Calculated properties

formula; method; remark; result
the reaction CHCHCHCHCCHC* + O* → CCHCHCHCCHC* + OH* on Ru(10-11); optB88-vdW//rev-vdW-DF2; not checked against measurements; reaction energy at infinite separation of the adsorbed species -0.02 eV
dissociation step c-CH(SiH2)CHCHCHCH(ad) → c-C5H5(ad) + SiH2(ad) on the Si-terminated (011) face of MnP-structured RhSi (axis convention b < a < c); rev-vdW-DF2; this method missed its lab check; transition-state energy relative to the adsorbed reactant 0.75 eV